1. Ni3Sn4 in C2/m, monocrystalline with (111) top facet, current flow along [1-10], zero surface specularity: r²SCAN + a Boltzmann size-effect model (remark: not checked against measurements; its bulk resistivity comes from a calculation that missed its lab check) electrical resistivity as a 5 nm thin film at 295 K 44.4 μΩ·cm, electrical resistivity as a 10 nm thin film at 295 K 31.7 μΩ·cm, electrical resistivity as a 20 nm thin film at 295 K 25.1 μΩ·cm